DFT results

Task: estimate the r²SCAN result for a (100)-oriented slab of Zr3Ta2C5 (slab thickness ca. 14 Å, Miller indices {211} in the underlying cubic lattice, Cr substitution at the outermost Ta positions).
Answer: workfunction 5.09 eV

Q: What does SOGGA give for the (110) facet of NbW2Mo (space group Fm-3m) (thickness t = 9.0 Å)?
A: The workfunction is 4.63 eV.

Q: What does r²SCAN give for the (110) facet of YZr2Zn (space group P4mm) (thickness t = 7.0 Å)?
A: The workfunction is 3.46 eV.

Q: What does GGA-PBEsol give for the (11-20) facet of WAlN2 (space group P3m1) (thickness t = 7.5 Å)?
A: The workfunction is 3.83 eV.

Task: estimate the HISS result for the (100) facet of Fe8Al2Si (space group C2/m) (thickness t = 15.0 Å) (remark: doubtful).
Answer: workfunction 4.04 eV

Q: What does HSE give for the (0001) facet of MgAg3Zn3 (space group P63/m) (thickness t = 9.0 Å)?
A: The workfunction is 4.45 eV.

Task: estimate the r²SCAN+SOC result for the (110) surface of ScAuAgGa (space group F-43m) (6.9 Å film) (remark: doubtful: the cells may differ in a second way, such as a distortion that only some of them made, so their differences needn't come from the stated change).
Answer: workfunction 4.15 eV

Task: estimate the HISS result for the (11-20) facet of Cu6InSn (space group P-6m2) (thickness t = 13.6 Å).
Answer: workfunction 4.33 eV

Task: estimate the r²SCAN result for a (101)-oriented slab of Y4ZnAl (roughly 10 Å in thickness, outermost Y sites occupied by Lu).
Answer: workfunction 3.10 eV

Task: estimate the LDA result for the (0001) facet of Mo2Cr (space group P-3m1) (thickness t = 5.3 Å).
Answer: workfunction 3.72 eV

Task: estimate the HSEsol+SOC result for a (10-10) film of Ca3IrAl3Si2 (about 12 Å thick (on the ordered crystal's own axes), with Ba for the outermost Ca).
Answer: workfunction 2.17 eV

Q: What does GGA-PBEsol give for an As-for-S substitution (4-fold site) in a sheet of HRhS2 (1 out of 16) (remark: doubtful)?
A: The workfunction is 5.29 eV.